Simulation summary

[PBE] CuGaSi (P4/nmm), -1.5% biaxial strain in the (001) plane: unit cell dimension a = 4.157 Å, lattice parameter c = 5.618 Å, theoretical density = 5.519 g/cm³, average nearest-neighbor distance = 2.486 Å, minimum first-shell coordination distance d_min of Si = 2.435 Å, longest Si bond length in the first coordination shell = 2.588 Å
[PBE] NaGdGa6 (P4/mmm, #123), under biaxial strain of -3% in the (110) plane: unit cell dimension a = 4.287 Å, lattice parameter c = 8.334 Å, theoretical density = 6.500 g/cm³, average nearest-neighbor distance = 2.944 Å, minimum first-shell coordination distance d_min of Ga = 2.944 Å, longest Ga bond length in the first coordination shell = 3.114 Å